DFT results

Q: What does B3LYP-D4/C-PCM give for the second transition state in the aqueous oxidation of the Si-Si bond of SiF3-Si(SiH3)2GeH3 (a cluster model of SiGe) by HO2⁻ (3 further explicit waters, etchant at 1 mol/L, multistep oxidation; at this point: Si-O forms, Si-Si breaks, O-O breaks and H transfer)?
A: The Si-Si distance (bond to the leaving group) is 2.488 Å and the magnitude of the imaginary frequency is 430 cm-1.

Task: estimate the B3LYP-D4/C-PCM result for the first intermediate in the aqueous cleavage of the Si-Si bond of Si(OH)3-Si(SiH3)(GeH3)2 (a cluster model of SiGe) by OH⁻ (3 further explicit waters, etchant at 1 mol/L, associative path; at this point: adduct).
Answer: Si-Si distance (bond to the leaving group) 2.377 Å

Q: What does B3LYP-D4/C-PCM give for the first intermediate in the aqueous cleavage of the Si-Si bond of SiH-Si at a corner of a ten-atom cage cut from silicon and capped with H, as on a (111) face (a cluster model of silicon) by NH2O⁻ (3 further explicit waters, etchant at 1 mol/L, associative path; at this point: adduct)?
A: The Si-Si distance (bond to the leaving group) is 2.357 Å, the Si-O distance (new bond) is 1.877 Å and the angle between the new bond and the bond to the leaving group is 89 degrees.

Task: estimate the B3LYP-D4/C-PCM result for the fourth transition state in the aqueous cleavage of the Si-Si bond of SiF3-Si(GeH3)3 (a cluster model of SiGe) by OH⁻ (3 further explicit waters, etchant at 1 mol/L, associative path; at this point: H transfer).
Answer: Si-Si distance (bond to the leaving group) 4.097 Å and magnitude of the imaginary frequency 757 cm-1